Formula	Space group	Case	Theory	Theoretical E_gap [eV]
C3H5NTe2	No. 2	P = 1 GPa	PBEsol0	3.29